Computed values

SevenNet-l3i5 (machine-learned potential) predicts that the magnesium vanadium oxide Mg4VO5 [I4/m] (remark: not the ground state) has an elastic constant C44 of 91.53 GPa, a Poisson's ratio (Hill average) of 0.243, a longitudinal speed of sound in a polycrystal of 8.088 km/s, a transverse speed of sound in a polycrystal of 4.711 km/s and an elastic Debye temperature of 724.3 K.